| Formula | System | Theory | Remark | Result |
|---|---|---|---|---|
| bare Ru(0001) | (cyclopentadienyl)tris(dimethylamido)hafnium adsorbed on a full inhibitor layer of acetylacetone (enol) (bound by Hacac → C5H7O2* + ½ H2; 2.5 per nm²), less one molecule per cell,, 1.57 nm² cell | optB88-vdW//r²SCAN+rVV10 | not checked against measurements | adsorption energy of the intact molecule, negative when bound -1.25 eV |
| N on O's site in amorphous In-Ga-Zn oxide (In:Ga:Zn = 3:1:2) | at an O site originally bonded to In at 2.08 Å, In at 2.09 Å, In at 2.12 Å | HSE06 (relaxed in HSE06) | a learned potential made the glass; not checked against measurements, and a related check on crystals missed; the RPA puts such levels lower in energy; one site in one model | (−1/+1) CTL below the CBM 0.59 eV |
| CH4 adsorbed on bare Ge(100), with buckled dimers (p(2×2)) | coverage 0.78 per nm², intact | r²SCAN+rVV10 | - | shortest nonbonded C···Ge distance between adsorbate C and surface Ge 3.26 Å; maximum change in C–H bond length upon adsorption 0.002 Å |
| porous organosilicate glass (SiCOH) with two methyl groups to three Si (modelled as Si27C18O45H54) | reaction Si-O + HF → Si-F + H-O of one molecule with one Si-O bond, at one 1.63 Å bond picked for a low product, with the attacked Si bonded to 3 O and 1 C, and the leaving O to 2 Si at an angle of 138° to the bond | PBE0-D3(BJ) on r²SCAN+rVV10 geometries | the glass is a bond-switching model; the highest of 2 saddles | calculated supercell bandgap at the Γ point in the transition state 7.87 eV |
| H interstitial in amorphous In-Zn-O (In:Zn = 1:3) | independent structural model 4 with 153 atoms | HISS + transition-state theory with r²SCAN prefactors | a learned potential made the glass; the activation energy is too high, to judge by measurements; the highest saddle's energy is only estimated | activation energy of the defect diffusion coefficient, charge +1, 100–400 °C 1.11 eV; log₁₀(D₀ / cm² s⁻¹) for charge state +1, 100–400 °C -0.8 |
| near-interface Si dangling bond (three Si–C back bonds) in Al₂O₃/4H-SiC(0001) after F addition | Si-face (0001) 4H-SiC under study at interface 1 with Al₂O₃, defect depth 0.9 Å in the 4H-SiC | HSE06 | one site in one model; the site was built around H, so may be tight; a lower structure may be missing; includes a wider rearrangement of the stack; not checked against measurements | binding energy (positive if bound) relative to interstitial F 4.8 Å into the 4H-SiC (Fermi level at mid-gap of 4H-SiC) 6.15 eV; binding energy (positive if bound) relative to interstitial F 4.8 Å into the 4H-SiC (Fermi level at the CBM of 4H-SiC) 4.06 eV |
| amorphous Al2O3 with 7.2 OH per nm² | bis(cyclopentadienyl)dihydridomolybdenum adsorbed on a full inhibitor layer of (dimethylamino)trimethylsilane (bound by SiMe3(NMe2) + H* → SiC3H9* + C2H7N; 2.7 per nm²), less one molecule per cell,, 1.11 nm² cell | transition-state theory on ωB97M-V//r²SCAN+rVV10 | not checked against measurements; one patch of a glass that a learned potential made; the slab has a lower form; with estimated vibrations | E_a(molecular desorption, 250 °C) in the Arrhenius rate law 0.89 eV; log10 k_des (k_des in s⁻¹) for desorption of the intact molecule at 150 °C 6.5; log10 k_des (k_des in s⁻¹) for desorption of the intact molecule at 250 °C 8.5; log10 k_des (k_des in s⁻¹) for desorption of the intact molecule at 350 °C 9.9 |
| amorphous HfO2 on amorphous InGa3Zn2O8 | O atom (bonded to 1 Ga at 1.75 Å, 1 Zn at 2.00 Å and 1 In at 2.08 Å; 3.0 Å from the defect's centre; 1.8 Å into the amorphous InGa3Zn2O8 from the interface) at an O vacancy with added F (charge +1; 0.8 Å into the amorphous InGa3Zn2O8 from the interface) in a stack | HSE06 ΔSCF | atoms' shifts narrowly missed their lab check; one small model of the interface; includes a wider rearrangement of the stack | oxygen 1s binding energy minus its average over the interior of the amorphous InGa₃Zn₂O₈ lacking the defect -0.09 eV |